DFT results

With DFT (r2SCAN), we obtain for Ag2MgZn3 in No. 63 an average distance d_avg from Mg to the 6 nearest atoms of 2.669 Å.